Within GGA-PBEsol, Fe2Co2PdPtNi2 (space group Pmmm) (2 + 2 superlattice) is found to have an avg. distance from Pt to its 12 NNs of 2.561 Å.
Within EAM (force field), PdFeCoNi (space group Pmmm) is found to have a volume per atom of 12.3 Å³/atom.